Computed values

| Formula | Symmetry | System | Method | Remark | Result |
|---|---|---|---|---|---|
| SiH3Br* → SiH2Br* + H* on Si-terminated TiSi(210) (b < c < a) | - | - | rev-vdW-DF2 | it probably has a faster way to split | d(Si–H) at the transition state for the bond being cleaved 1.96 Å; modulus of the imaginary harmonic frequency of the transition structure on a rigid slab 578 cm-1; net adsorbate charge at the transition state from Bader analysis -0.89 e; ΔE_ZPE‡ for the forward reaction -0.08 eV |
| Mo5Si3 | I4/mcm | 0.2 at.% excess Mo | r²SCAN + transition-state theory with r²SCAN vibrations | this method missed its lab check on diffusion in compounds; a lower path may exist | Ea of Si net-transport diffusivity (not tracer) at 300 °C, ⊥ c 4.97 eV; base-10 logarithm of the in-plane (basal) diffusion coefficient of Si for net transport rather than tracer motion, in cm²/s, at 100 °C -69.4; base-10 logarithm of the in-plane (basal) diffusion coefficient of Si for net transport rather than tracer motion, in cm²/s, at 300 °C -46.2; base-10 logarithm of the in-plane (basal) diffusion coefficient of Si for net transport rather than tracer motion, in cm²/s, at 400 °C -39.6; basal-plane Arrhenius prefactor of the net-transport diffusivity of Si, not tracer 0.003 cm²/s; activation volume of the non-tracer, net-transport diffusivity of Si within the ab plane 0.80 atomic volumes |
| melt-quenched amorphous InGaZnO4 (quench rate 270 K/ps) | - | O atom (bonded to 1 Ga and 3 Zn; 3.17 Å from the defect) at an O vacancy (charge 0; the missing O was bonded to 1 In and 2 Zn; nearest metals Zn at 1.7 Å, Zn at 1.7 Å, In at 2.5 Å, Ga at 3.6 Å and Zn at 3.6 Å) | r2SCAN | such values missed their lab check; a learned potential made the glass | ¹⁷O C_Q -3.36 MHz; asymmetry parameter of the nuclear quadrupole interaction 0.52 |
| Cl-terminated Si(001)-(2×1) with one subsurface Ge atom directly below the reaction site | - | reaction GeH4(g) + Cl* → H* + GeH3Cl(g) (exchange with a surface group; the two bonds swap partners) at a surface Si atom, surface supercell of 2.36 nm² | ωB97M-V//r²SCAN+rVV10 with a CCSD(T) cluster correction | not checked against measurements | adsorption energy before reaction (negative if bound) -0.14 eV; energy of reaction between isolated reactants and isolated products 0.25 eV; reaction energy from separated reactants to adsorbed products, before desorption 0.12 eV; E_des (product) 0.13 eV |
| amorphous SiO2 with 4.1 OH per nm² | - | MoO2Cl2 adsorbed on a full inhibitor layer of dichlorodimethylsilane (bound by SiMe2Cl2 + H* → SiC2H6Cl* + HCl; 2.8 per nm²), less one molecule per cell,, 1.45 nm² cell, gas at 10 Pa | transition-state theory on r²SCAN+rVV10 | not checked against measurements; one patch of a glass that a learned potential made; the slab has a lower form; with estimated vibrations | log10 of the equilibrium fractional coverage by the intact molecule at 400 °C, ignoring reactions -8.2 |
| Ru(0001) with 4.0 F per nm² on its terrace | - | etch step *RuF4 + *F → RuF5(g) (the Ru is an adatom, and takes F from the terrace), 1.01 nm² cell | rev-vdW-DF2//r²SCAN+rVV10 | not checked against measurements; its electronic state is in doubt; the initial surface has a lower form; the open-shell product is less sure | reaction energy to the separated products 4.52 eV |
| SiCl2CH3* dissociation to SiClCH3* + Cl* at the (0001) surface of cobalt | - | - | rev-vdW-DF2 | this method missed its lab check | energy barrier for the surface reaction from the adsorbed initial state 0.04 eV |
| bare Pt(111) | - | one impact of a neutral 6.8 eV Xe atom, incident at 45° from the normal, on a line that passes 0.70 Å from Pt at the top and 1.57 Å from Pt at the top, slab at 0 K, at the moment of the greatest force on the projectile | r²SCAN+rVV10 on r²SCAN geometries | not checked against measurements; one trajectory, not a mean | system potential energy measured from that of the unperturbed target and the free projectile 3.05 eV |
| Sn4Ir4Sr3 | I-43m | crystal structure from r2SCAN | HSE06 | - | specific Sharvin conductance, (001) plane 0.257 ×10¹⁵ S/m²; specific Sharvin conductance, (110) plane 0.255 ×10¹⁵ S/m²; specific Sharvin conductance, (111) plane 0.246 ×10¹⁵ S/m² |
| the aqueous oxidation of the Ge-Si bond of Ge(OSiH3)2(SiH3)-SiH3 (a cluster model of SiGe under its native oxide) by H2O2 | - | 3 further explicit waters, etchant at 1 mol/L, multistep oxidation | ωB97M-V/C-PCM//B3LYP-D4 | this method missed its lab check; the change with temperature is unreliable; ωB97M-V's barriers for Ge and SiGe are far above those from measured etch rates | log10 of the Eyring rate constant per bond (s⁻¹) at 80 °C and 1 M etchant -3.3 |
| supported Mo_5 cluster on 1L PtSe2 (1T polytype) | - | lowest-energy 3D or upright configuration | r²SCAN+rVV10 | - | d_min(Mo-Mo) in the cluster 2.27 Å; shortest distance to a surface Se atom 2.51 Å; Σq_Bader over the cluster atoms 1.46 e; sum of the Hirshfeld spin moments of the cluster atoms 1.8 Bohr magnetons; adhesion energy relative to the free cluster frozen in its supported geometry (positive = bound) 5.79 eV |
| the reaction Rh(C2H5)(CO)2* → Rh(CO)2* + C2H5* on Rh(111) | - | - | optB88-vdW//rev-vdW-DF2 | this method puts whole depositions too far uphill | ΔrE for separately adsorbed species 0.11 eV |
| zinc-blende InP | F-43m | C on P's site, charge -1 | r2SCAN | - | off-centre shift of carbon relative to the lattice site 0.00 Å |
| 4H-silicon carbide | - | point defect Ca_Si, 4H, Si(k) site, q = -2, defect concentration 1×10²⁰ cm⁻³, free-carrier scattering neglected | r²SCAN + T-matrix and Boltzmann transport | this method missed its lab check on dopants that give free carriers; the defect's scattering is probably a little low | in-plane (⊥ c) lattice thermal conductivity at 300 K 195 W/m-K; lattice thermal conductivity along the c axis at 300 K 166 W/m-K |
| the gas-phase reaction AlH2(dmap) → AlH(CH3N(CH2)CH2CH(CH3)O) + H2 | - | dmap: 1-dimethylamino-2-propoxide | ωB97M(2)//PBE0-D3(BJ) | the same calculation in ωB97M-V missed its lab check on main-group barriers | one-step enthalpy of activation, 298 K 234.0 kJ mol⁻¹ |
| gaseous RuF(CO)3 | - | name: tricarbonylfluororuthenium | ωB97M-V//ωB97X-D3(BJ) | not checked against measurements | ionization energy without geometry relaxation 9.16 eV; adiabatic ionization potential 8.07 eV; EA (vertical) 2.15 eV; anion VDE 3.36 eV |
| perovskite SrTiO3:Ba (1 Ba_Sr per 4 f.u.) | - | (110) film at -2% biaxial strain, space group Pmm2, pseudocubic axes a ≤ b | r²SCAN+rVV10 | not checked against measurements; functionals disagree on how polar it is; for one orientation of the dopants; the cell is polar, so this may be a frozen ferroelectric's response; its symmetry isn't settled; omits the quantum motion that keeps real SrTiO3 non-polar; includes local shifts around the defects | P_ion (formal charges) 14.1 μC cm⁻² |
| P substitutional at the S site of freestanding single-layer 1T-ZrS2 | - | - | r²SCAN+rVV10 | one charge is never the lowest in HSE06 (negative U); such values missed their lab check | (+/0) level relative to the valence band maximum 0.60 eV; (+/0) level's depth below the conduction band minimum 0.93 eV; ε(+1/0) − E_vac -6.20 eV; (0/-) level relative to the valence band maximum 0.46 eV; (0/-) level's depth below the conduction band minimum 1.07 eV; ε(0/-1) − E_vac -6.34 eV |
| sinoite (disilicon dinitride oxide) | - | F_O–v_Si center, charge -2, spin 1/2, about C1 symmetry, nucleus: N with 2 Si at 1.62 Å, 3.11 Å from the atom with the most spin | HSE06 | - | smallest-magnitude principal value of the ¹⁴N hyperfine tensor 6.60 MHz; ¹⁴N A-tensor eigenvalue of intermediate magnitude 6.65 MHz; largest-magnitude principal value of the ¹⁴N hyperfine tensor 11.4 MHz; core-polarization contribution to the ¹⁴N isotropic hyperfine coupling constant -1.35 MHz |
| bare TiN(100) | - | ordered monolayer of the phosphonic acid C8H19O3P (R-PO(OH)2 → RPO3* + H2, R = octyl), 4.48 molecules per nm², 2 per cell | rev-vdW-DF2 | this kind of calculation missed its lab check; such changes were mostly too negative | overlayer-induced change in work function ΔW 1.80 eV |
| gaseous AlOCl2 | - | name: dichlorooxoaluminium | ωB97M-V without VV10//ωB97X-D3(BJ) | - | permanent dipole moment 0.72 D |
| wurtzite gallium nitride | P6_3mc | point defect Si_N, overall spin moment 1 μB when the defect charge is 0, 0 μB when it is -1 | r2SCAN | such energies were too low in their lab check | vertical transition energy for radiative electron capture, initial charge state 0 0.60 eV; E_abs for electron photoemission to the conduction band from q = -1 (vertical) 1.52 eV; photon energy of vertical emission on hole capture at charge -1, if radiative 0.84 eV; vertical photoionization energy for hole emission from charge state 0 1.76 eV |
| Mo(NH)F4* → MoNF4* + H* on the Mo/N-terminated β-Mo2N(001) surface | - | - | rev-vdW-DF2 | this method missed its lab check | energy barrier for the surface reaction from the adsorbed initial state 1.35 eV |
| the aqueous cleavage of the Ge-H bond of Ge(SiH3)2F-H (a cluster model of SiGe) by water | - | 3 further explicit waters, in pure water, associative path | r²SCAN-D4/SMD//B3LYP-D4 | this method missed its lab check; the change with temperature is unreliable; ωB97M-V's barriers for Ge and SiGe are far above those from measured etch rates | log₁₀(k_TST/s⁻¹) per bond (pure H₂O, 80 °C) -4.6; log₁₀(k_TST/s⁻¹) per bond (pure H₂O, 160 °C) -2.9 |
| the aqueous cleavage of the Si-N bond of Si(NH2)3-NHSiH3 (a cluster model of silicon nitride) by HF with H3PO4 | - | 3 further explicit waters, etchant at 1 mol/L, its parts already together, associative path | ωB97M-V/SMD//B3LYP-D4 | this method missed its lab check; probably overstates the barrier, as another protonated group would leave first; ωB97M-V's Si-N barriers are far below those from measured etch rates | gas-phase electronic contribution to ΔG‡ at 25 °C 157.0 kJ mol⁻¹; solvation part of ΔG_act (continuum model, T = 25 °C) -48.1 kJ mol⁻¹; zero-point energy contribution to the Gibbs free energy of activation at 25 °C -7.1 kJ mol⁻¹; thermal contribution to the activation enthalpy (excluding zero-point energy) at 25 °C 1.1 kJ mol⁻¹; entropy correction (-TΔS) to the Gibbs activation energy at 25 °C -4.4 kJ mol⁻¹ |
| amorphous Ga-Zn-O with Ga:Zn = 5:1 | - | O atom (bonded to 3 Ga; 3.67 Å from the defect) at interstitial H (charge +1; as a hydroxyl; nearest metals Ga at 2.4 Å, Ga at 2.6 Å, Ga at 2.6 Å, Ga at 2.8 Å and Ga at 3.4 Å) | r2SCAN | such values missed their lab check; a learned potential made the glass; includes a lasting rearrangement of the glass | ¹⁷O C_Q 5.63 MHz; asymmetry parameter of the nuclear quadrupole interaction 0.60 |
| solid LaF3 | P-3c1 | etch reaction LaF3(s) + NMe3(g) → LaF3(NMe3)(g) | HSE06-D3(BJ)//r²SCAN+rVV10 | only r2SCAN+rVV10 has a lab check's verdict | energy of the overall reaction per atom removed 3.31 eV |
| hydroxylated monoclinic HfO2(001), with 7.6 bridging OH per nm² | - | etch step *Hf + *OH + HBr(g) → *Hf-Br + H2O(g) (HBr turning OH into H2O), cell area 1.06 nm² | r²SCAN+rVV10 | not checked against measurements | adsorption energy before reaction (negative if bound) -0.40 eV; E_rxn, isolated reactants to isolated products 0.13 eV |
| CdTe | F-43m | in tension along [110], other stresses relaxed | r2SCAN | on a k-mesh that may miss the band edges | calculated Eg at 25% strain in tension 0.63 eV; calculated Eg at 26.2% strain in tension 0.50 eV; calculated Eg at 27.5% strain in tension 0.36 eV |
| c-boron arsenide | - | point defect Mg_i, charge state +2, free-carrier scattering neglected, defect concentration 1 × 10²⁰ cm⁻³ | HSE06 (partly with r²SCAN force constants) + T-matrix and Boltzmann transport | the same calculation in r2SCAN missed its lab check on dopants that give free carriers; from a small supercell, whose images affect the defect strongly | lattice thermal conductivity κL at 200 K 266 W/m-K; lattice thermal conductivity κL at 400 K 148 W/m-K; lattice thermal conductivity κL at 600 K 114 W/m-K |
| a-InGaZnO (In:Ga:Zn = 3:1:2) | - | In atom (bonded to 5 O; to 6 O without the defect; 2.39 Å from the defect) at an O vacancy holding one H (charge +1; as H on metal; the missing O was bonded to 4 In; nearest metals In at 2.0 Å, In at 2.3 Å, In at 2.4 Å, In at 2.4 Å and In at 3.4 Å) | HSE06 on r²SCAN geometries | such values missed their lab check, which had only other elements; a learned potential made the glass; the structure isn't a minimum in HSE06; includes a lasting rearrangement of the glass | indium-115 quadrupolar coupling C_Q -132 MHz |
| dissociation of adsorbed SiH4 into adsorbed SiH3 and H on Si-precovered Mo(110) (10.7 Si atoms per nm²) | - | A = 1.12 nm² | harmonic transition-state theory on optB88-vdW//rev-vdW-DF2 | the same calculation in rev-vdW-DF2 missed its lab check on clean surfaces' barriers | lg(k_fwd/s⁻¹) at 200 °C 8.1; lg(k_fwd/s⁻¹) at 300 °C 8.6; lg(k_fwd/s⁻¹) at 400 °C 9.0; log10 of the reverse rate constant in s⁻¹ at 300 °C, per site at unit coverages 1.9; log₁₀ of the surface reaction probability per collision from the gas phase at 300 °C -2.6 |